First-principles data

| Compound | Symmetry | Functional | Incompressibility [GPa] |
|---|---|---|---|
| Fe3Al3Si2 | P-1 | r²SCAN | 155 |
| Cs2LiInBi2 | #115 | r²SCAN+rVV10 | 19 |
| Li2TlBiMgSe4 | #160 | r²SCAN | 35 |
| Pt50SnBi | R-3 | r²SCAN | 259 |